First-principles data

hcp Ru(11-20) with a flat, clean surface, primitive surface cell
functional: r²SCAN
remark: not checked against measurements
fraction of electrons reflected into another band: 0.44

CsCl-type RuAl(110) with an ordered adlayer of one O atom per primitive surface cell, primitive surface cell
functional: r²SCAN
remark: not checked against measurements; the layer's order was imposed; the layer has no moiré or disorder to scatter from
fraction of electrons reflected into another band: 0.30

clean Zr-terminated ZrSi(010) surface (CrB-type structure), cut with its top layer 0.67 Å above the next (Si) layer, primitive surface cell
functional: r²SCAN
remark: not checked against measurements
fraction of electrons reflected into another band: 0.05

D022 Al3V(112) with a flat, clean surface, primitive surface cell
functional: r²SCAN
remark: not checked against measurements
fraction of electrons reflected into another band: 0.08

smooth, clean C40-NbSi2(10-10) surface, Nb-terminated, cut with its top layer 0.66 Å above the next (Si) layer, primitive surface cell
functional: r²SCAN
remark: not checked against measurements
fraction of electrons reflected into another band: 0.09

Si-terminated fluorite CoSi2(210) with a flat, clean surface, primitive surface cell
functional: r²SCAN
remark: not checked against measurements
fraction of electrons reflected into another band: 0.45

clean and atomically smooth fcc Ir(322) surface, primitive surface cell
functional: r²SCAN
remark: not checked against measurements
fraction of electrons reflected into another band: 0.41

Si-terminated C54 TiSi2(010) with a flat, clean surface, cut with its top layer 0.72 Å above the next (Ti) layer, primitive surface cell, with a the shortest axis and c the longest
functional: r²SCAN
remark: not checked against measurements; the bare face reconstructs in a wider cell
fraction of electrons reflected into another band: 0.18

Al/Ti-terminated D022 Al3Ti(001) with a flat, clean surface, primitive surface cell
functional: r²SCAN
remark: not checked against measurements
fraction of electrons reflected into another band: 0.04

clean and atomically smooth fcc Rh(110) surface, primitive surface cell
functional: r²SCAN
remark: not checked against measurements
fraction of electrons reflected into another band: 0.25

clean Si-terminated NiSi(001) surface (MnP-type structure), cut with its top layer 0.59 Å above the next (Ni) layer, primitive surface cell
functional: r²SCAN
remark: not checked against measurements; the bare face reconstructs in a wider cell
fraction of electrons reflected into another band: 0.15

Rh/Si-terminated B20 RhSi(100) with a flat, clean surface, cut with its top layer 0.89 Å above the next (Rh/Si) layer, primitive surface cell
functional: r²SCAN
remark: not checked against measurements; leaves out conduction by topological surface states
fraction of electrons reflected into another band: 0.33

clean Ni-terminated NiAl(210) surface (CsCl-type structure), primitive surface cell
functional: r²SCAN
remark: not checked against measurements
fraction of electrons reflected into another band: 0.11